Simulation summary

A F interstitial paired with a substitutional Mg impurity at the Si site in 4H-silicon carbide (most stable geometry for each charge state) was studied in HSE06 (remark: it may have changed its form; not checked against measurements), where its ΔE_form (-2% biaxial strain, (001) plane, q = -1, E_F at VBM) equals 562 meV.